When niobium at the cadmium position (Nb_Cd) in ordered Mg0.75Cd0.25Te (P-43m, no. 215) (an ordered alloy, in the growth that favours it most, with chemical potentials relative to the elements of -0.17 eV for Nb and -0.18 eV for Cd) is calculated with r²SCAN+rVV10 with HSE06 band edges (remark: not checked against measurements), the formation energy with Fermi level at valence band top (charge +2) is 0.24 eV, the formation energy with Fermi level at valence band top (charge +1) is 0.58 eV, the formation energy with Fermi level at valence band top (charge 0) is 2.54 eV, the formation energy with Fermi level at valence band top (charge -1) is 5.43 eV, the formation energy with Fermi level at valence band top (charge -2) is 9.03 eV and the formation energy with Fermi level in mid gap is 1.96 eV. We ran r²SCAN+rVV10 with HSE06 band edges + a hydrogenic model with r²SCAN's band mass on interstitial lithium (Li_i) in Bi3SbTe6 (R-3m, no. 166) (an ordered alloy, in the growth that favours it most, with chemical potentials relative to the elements of -1.66 eV for Li) (remark: a lower state may be missing; not checked against measurements) and found that its formation energy with Fermi level at valence band top (charge 0) is 0.65 eV. We ran r²SCAN+rVV10 with HSE06 band edges on iodine at the selenium position (I_Se) in ordered Mg0.5Zn0.5Se (P-4m2, no. 115) (an ordered alloy, in the growth that favours it most, with chemical potentials relative to the elements of -1.19 eV for I and -1.66 eV for Se) (remark: not converged with the cell's size; not checked against measurements) and found that its formation energy with Fermi level at valence band top (charge +1) is -1.22 eV, its formation energy with Fermi level at valence band top (charge -1) is 4.97 eV and its formation energy with Fermi level in mid gap is 0.25 eV. When nitrogen at the sulfur position (N_S) in ordered GeSe0.25S0.75 (P-1, no. 2) (an ordered alloy, on the 2i site with 3 Ge neighbours at a mean 2.44 Å, in the growth that favours it most, with chemical potentials relative to the elements of -1.03 eV for N and -0.6 eV for S) is calculated with r²SCAN+rVV10 with HSE06 band edges (remark: not checked against measurements), the formation energy with Fermi level at valence band top (charge 0) is 2.45 eV, the formation energy with Fermi level at valence band top (charge -1) is 2.67 eV and the formation energy with Fermi level in mid gap is 1.86 eV. When interstitial Pt in Dy2O3 (Ia-3) (with the pure elements as reservoirs) is calculated with DFT-HSE06 (remark: a lower state may be missing; a hybrid suits this metal reservoir poorly; the guest's 4f shell is frozen; not checked against measurements), the formation energy with Fermi level at valence band top (charge -2) is 12.03 eV. We ran r²SCAN with HSE06 band edges on Sn on Al's site in Ga3AlP4 (P-43m) (an ordered alloy, in the growth that favours it most, with chemical potentials relative to the elements of 0 eV for Sn and -1.39 eV for Al) (remark: not checked against measurements) and found that its formation energy with Fermi level at valence band top (charge +1) is -0.83 eV and its formation energy with Fermi level in mid gap is 0.31 eV. We ran r²SCAN with HSE06 band edges on interstitial nitrogen (N_i) in rhombohedral BaTiO3 (in the growth that favours it most, with chemical potentials relative to the elements of -1.03 eV for N) (remark: a lower state may be missing; an unsure finite-size correction; not checked against measurements) and found that its formation energy with Fermi level at valence band top (charge +5) is -0.54 eV. When zinc at the aluminum position (Zn_Al) in ordered AlSb0.75As0.25 (P-43m, no. 215) (an ordered alloy, in the growth that favours it most, with chemical potentials relative to the elements of 0 eV for Zn and -0.37 eV for Al) is calculated with r²SCAN+rVV10 with HSE06 band edges (remark: not checked against measurements), the formation energy with Fermi level at valence band top (charge 0) is 0.77 eV, the formation energy with Fermi level at valence band top (charge -1) is 0.90 eV and the formation energy with Fermi level in mid gap is 0.19 eV. We ran r²SCAN+rVV10 with HSE06 band edges on strontium at the aluminum position (Sr_Al) in ordered Ga0.5Al0.5Sb (P-4m2, no. 115) (an ordered alloy, in the growth that favours it most, with chemical potentials relative to the elements of -2.3 eV for Sr and -0.42 eV for Al) (remark: not converged with the cell's size; not checked against measurements) and found that its formation energy with Fermi level at valence band top (charge 0) is 3.04 eV, its formation energy with Fermi level at valence band top (charge -1) is 3.15 eV and its formation energy with Fermi level in mid gap is 2.60 eV. We ran DFT-HSE06 on tantalum at the zirconium position (Ta_Zr) in ordered Hf0.5Zr0.5O2 (P2_1, no. 4) (an ordered alloy, with the pure elements as reservoirs) (remark: a hybrid suits this metal reservoir poorly; not checked against measurements) and found that its formation energy with Fermi level at valence band top (charge -3) is 18.87 eV. We ran r²SCAN with HSE06 band edges on interstitial Cu in Al8SbAs7 (F-43m) (an ordered alloy, in the growth that favours it most, with chemical potentials relative to the elements of -0.09 eV for Cu) (remark: a lower state may be missing; not checked against measurements) and found that its formation energy with Fermi level at valence band top (charge +1) is 0.50 eV, its formation energy with Fermi level at valence band top (charge -1) is 3.91 eV and its formation energy with Fermi level in mid gap is 1.33 eV. When interstitial tungsten (W_i) in Al7BN8 (Cm, no. 8) (an ordered alloy, in the growth that favours it most, with chemical potentials relative to the elements of 0 eV for W) is calculated with r²SCAN with HSE06 band edges (remark: a lower state may be missing; not checked against measurements), the formation energy with Fermi level at valence band top (charge +2) is 0.67 eV, the formation energy with Fermi level at valence band top (charge +1) is 2.46 eV, the formation energy with Fermi level at valence band top (charge 0) is 4.85 eV, the formation energy with Fermi level at valence band top (charge -1) is 9.35 eV, the formation energy with Fermi level at valence band top (charge -2) is 14.13 eV and the formation energy with Fermi level at valence band top (charge -3) is 19.37 eV.